Simulation summary

crystal & space group & theory & mean bond length at the In site for 6-fold coordination [Å] \\
\hline
intermetallic Cu₄InSn₂Bi & #25 & r2SCAN & 2.761 \\